{"formula": "NbIr5", "sg": "P2/m", "xc": "DFT-PBEsol", "elastic Debye temperature [K]": 446.1}
{"formula": "Nb11Mo(010) surface", "sg": "No. 65", "case": "6.9 Å thick", "xc": "r2SCAN+D3(BJ)-ATM", "work function [eV]": 4.67}
{"formula": "SrRuPb2O6", "sg": "No. 14", "xc": "DFT-PBEsol", "net moment [μB per atom]": 0.17}
{"formula": "Ta2VO6", "sg": "P42/mnm", "case": "Mo substituting for Ta, 1 in 8", "xc": "DFT-PBEsol", "remark": "not the ground state; doubtful: the moment doesn't fit the electron count, so bands are partly filled on this k-mesh", "net spin moment of the cell [μB]": 7.685, "largest spin moment on one atom [μB]": 1.780}
{"formula": "CaRuRhAs2(100) surface", "sg": "No. 119", "case": "8.2 Å thick", "xc": "DFT-PBEsol", "work function [eV]": 4.29}
{"formula": "Co2AlSi2", "sg": "No. 164", "case": "Sn-for-Al substitution (Sn_Al), 1 of 9 replaced", "xc": "HSE12", "density of states within about 0.4 eV of the Fermi level [states/eV per atom]": 0.204}
{"formula": "Ga3Al3P2As4", "sg": "No. 25", "case": "Si-for-As substitution (Si_As) (next to 1 Al and 3 Ga), 25% Si doping", "xc": "SG4", "calculated gap between filled and empty levels [eV]": 0.000}
{"formula": "CuInSTe(010) surface", "sg": "No. 9", "case": "8.2 Å thick", "xc": "WC", "electron affinity [eV]": 4.03}
{"formula": "Sc5Si6", "sg": "P2/m", "case": "Zr substituting for Sc (site 2 of 3), 1 in 20", "xc": "PET-MAD-S 1.6 (machine-learned potential)", "substitution energy [eV]": -0.26}
{"formula": "cubic Laves phase PuAl2", "case": "La-for-Pu substitution (La_Pu), 1 of 16 replaced", "xc": "DFT-PBEsol", "lattice constant a [Å]": 7.690, "mean distance from the doped site to its 16 nearest neighbours [Å]": 3.265, "change in volume per atom [%]": 1.182}
{"formula": "Mn2FeAl3", "sg": "No. 123", "case": "Pb-for-Al substitution (Pb_Al) (13-fold site), 1 of 12 replaced", "xc": "DFT-PBEsol", "density of states within about 0.4 eV of the Fermi level [states/eV per atom]": 0.859, "spin polarisation near the Fermi level [%]": -39.39, "net spin moment of the cell [μB]": 16.32, "largest spin moment on one atom [μB]": 2.024}
{"formula": "CsK11Ga12H12", "sg": "No. 12", "case": "close dopant pair", "xc": "HISS", "remark": "doubtful: it includes the strain energy of another functional's geometry", "interaction energy of the pair (negative for attraction) [eV]": -0.023}
{"formula": "PtSCl2", "sg": "No. 2", "xc": "r2SCAN+rVV10", "energy of formation [eV per atom]": -0.53}
{"formula": "RuZnO4(001) surface", "sg": "No. 13", "case": "10.0 Å thick", "xc": "optPBE-vdW", "work function [eV]": 6.25}
{"formula": "CsKZnSn", "sg": "No. 40", "xc": "DFT-r2SCAN", "calculated smallest direct gap [eV]": 0.954}
{"formula": "Ti2TaMn", "sg": "P4/mmm", "case": "(110) surface, 8.4 Å film", "xc": "DFT-HSE06", "density of states within about 0.2 eV of the Fermi level [states/eV per atom]": 0.637}
{"formula": "Ti2MoAl5", "sg": "No. 123", "case": "neutral antisite Ti on the Al sublattice (Ti_Al) (next to 8 Al and 4 Mo), 32-atom host supercell", "xc": "HISS", "density of states within about 0.4 eV of the Fermi level [states/eV per atom]": 0.320}
{"formula": "Fe2RhNi9", "sg": "No. 123", "case": "neutral missing Ni atom (v_Ni) (site 1 of 4), 48-atom host supercell", "xc": "DFT-PBEsol", "mean outward shift of the defect site's first shell of neighbours [Å]": -0.026, "largest shift of a host atom [Å]": 0.107}
{"formula": "Ca2SnS3O", "sg": "No. 26", "xc": "DFT-r2SCAN", "remark": "doubtful: the cell and its end members may not have kept one structure", "energy of mixing from Ca2SnO4 and Ca2SnS4 in the Pbam structure [meV/atom]": 185.0}
{"formula": "Sc2GaF9", "sg": "No. 164", "xc": "DFT (LDA)", "volume [Å³ per atom]": 14.7}
{"formula": "MgZrNi2(010) surface", "sg": "No. 38", "case": "10.1 Å thick", "xc": "DFT-PBEsol", "work function [eV]": 3.84}
{"formula": "Y5ScCu4(110) surface", "sg": "No. 123", "case": "7.3 Å thick", "xc": "DFT-PBEsol", "surface energy [J/m²]": 1.20}
{"formula": "SrFeCoSi2", "sg": "No. 119", "xc": "DFT-r2SCAN", "calculated band gap [eV]": 0.00}
{"formula": "Mn13Fe3", "sg": "No. 38", "case": "Zn-for-Fe substitution (Zn_Fe) (next to 2 Fe and 10 Mn), 1 of 6 replaced", "xc": "DFT-PBEsol", "remark": "doubtful: two programs disagree under PBEsol", "substitution energy [eV]": 0.48}
{"formula": "BiSb3Se6(100) surface", "sg": "No. 11", "case": "11.4 Å thick", "xc": "DFT-r2SCAN", "ionization potential [eV]": 5.22}
{"formula": "tin ditelluride (SnTe2)", "sg": "No. 186", "xc": "vdW-DF3-opt1", "density of states within about 0.4 eV of the Fermi level [states/eV per atom]": 0.552}
{"formula": "Sn5Ge3Si4", "sg": "No. 156", "case": "O-for-Ge substitution (O_Ge) (next to 3 Ge and 1 Sn), 1 of 9 replaced", "xc": "SevenNet-0 (machine-learned potential)", "substitution energy [eV]": -0.63}
{"formula": "TiTaMo4(010) surface", "sg": "No. 65", "case": "19.1 Å thick", "xc": "DFT-r2SCAN", "density of states within about 0.2 eV of the Fermi level [states/eV per atom]": 1.004}
{"formula": "LaIr2Al2(100) surface", "sg": "No. 129", "case": "12.8 Å thick", "xc": "optB88-vdW", "remark": "doubtful: it includes the strain energy of another functional's geometry", "surface energy [J/m²]": 1.67}
{"formula": "Sc4Au3Ge", "sg": "No. 166", "xc": "DFT-PBEsol", "density of states within about 0.4 eV of the Fermi level [states/eV per atom]": 0.834}
{"formula": "Y3Au2Zn", "sg": "P4/mmm", "case": "(110) surface, 5.0 Å film", "xc": "DFT-PBEsol", "work function [eV]": 3.36}
{"formula": "ordered In0.5Ga0.5Se0.5Te0.5", "sg": "No. 186", "xc": "rVV10", "remark": "without LO-TO splitting", "top optical phonon [cm⁻¹]": 238}